First-principles data

Zn3SnSe4 (I-42m, #121) | DFT (PBEsol) | volume 25.6 Å³/atom
CdHg3S4 (R3m, #160), under uniaxial strain of +1.2% in the [11-20] direction | GAM | volume 27.9 Å³/atom